Simulation summary

compound & symmetry & system & measured & method & remark & result \\
\hline
rhombohedral BaNb2O8Sr2 & R-3m & - & - & HSE06 & - & ΔH_f -2.98 eV per atom \\
V3S & I-42m & - & - & anisotropic Eliashberg theory in r2SCAN & - & anisotropic Migdal–Eliashberg critical temperature T_c (r²SCAN, SOC-corrected where applicable) 4.8 K \\
(0001)-oriented hexagonal BIn2O12P3 surface & P6_3/m & - & - & r²SCAN & - & VBM depth below vacuum 7.48 eV \\
trigonal AsCsO6Te & P312 & - & - & a fit to the RPA's screening (on r2SCAN's bands) & - & screening parameter 1.33 Å⁻¹ \\
(130)-oriented orthorhombic Bi2Ca surface & Cmcm & - & - & r²SCAN & - & surface energy per unit area 0.41 J m-2 \\
(111)-oriented tetragonal ordered Hf0.5Zr2.5Si2 surface & P4/m & - & - & r²SCAN & - & WF 4.07 eV \\
(10-17)-oriented rhombohedral ordered Mg0.5Zn0.5TiO3 surface & R3 & - & - & r²SCAN & - & surface energy per unit area 1.06 J m-2 \\
hexagonal CaGaGe & P6_3/mmc & - & - & r²SCAN & - & phonon-limited resistivity along the most conductive direction at 300 K 74.09 micro-ohm cm \\
TaMo & Cmmm & - & - & r²SCAN & - & ΔH_f -0.10 eV per atom \\
hexagonal PbS6Ta3 & P6_3/mcm & - & - & r2SCAN+rVV10 & - & D_calc 7.29 g/cc; decomposition energy ΔE_d (compound minus competing phases) -44 meV/atom; cohesion energy 5.85 eV per atom; D(E_F) 0.26 per eV per atom \\
(100)-oriented tetragonal AlGd3O surface & P4/mbm & - & - & r²SCAN & - & surface energy per unit area 1.02 J m-2 \\
monoclinic vanadium(III) oxide & - & - & - & r2SCAN+U, with HSE06's ε∞ & - & max. Gamma-point phonon frequency (incl. LO/TO splitting) 767 1/cm; highest principal index of refraction 2.45 \\
magnesium metasilicate perovskite & - & - & MgSiO3 (enstatite, Pbca): band gap = 8.8 eV (300 K, normal-incidence specular reflectance) & DD-r2SCANH & - & computed energy gap 9.97 eV \\
Ag2SiS3 & P21/c & - & - & PBEsol & - & bulk modulus B_0 46 GPa \\
tetragonal GeO8Zr3 & I-42m & - & - & PBE0 & - & computed energy gap 6.53 eV \\
Zn2SnSiN4 & Pmn21 & (010) surface & - & r²SCAN & - & surface energy per unit area 1.21 J m-2 \\
Zn4SeS3 & R3m & - & - & r²SCAN & - & bulk modulus B_0 75 GPa \\
Sr3ZnAl4 & Pmmn & (100) surface & - & r²SCAN & - & surface energy per unit area 0.75 J m-2 \\
HfTiW4 & F-43m & - & - & Meep, on r2SCAN & - & image contrast of the mask's dense lines 92.1 %; mask ΔBF between two pitches 8.9 nm \\
(001)-oriented tetragonal Ba3Fe2O6 surface & I4/mmm & - & - & r²SCAN & - & surface energy per unit area 0.43 J m-2 \\
Ba4Zr3TiO12 & P4/mmm & (201) surface & - & r²SCAN & - & surface energy per unit area 1.26 J m-2 \\
Tc3Ru & Pm-3m & - & - & r2SCAN+DMFT at 600 K with a fixed double counting, paramagnetic, with an assumed rate for phonons & with mostly assumed scattering & DMFT-calculated specific electrical resistance at 600 K 9.00 micro-ohm cm; Seebeck coefficient S at T = 600 K from dynamical mean-field theory -3.8 μV K⁻¹ \\
Ti3O & R-3c & no spin & - & r²SCAN & - & bulk modulus B_0 164 GPa \\
tetragonal ordered Mg0.5Zn0.5S & P-4m2 & - & - & r2SCAN, from the elastic constants & - & compressional wave speed in the polycrystal 5.85 km/s; shear-wave speed in the polycrystal 2.96 km/s; elastic Debye temperature 353 K \\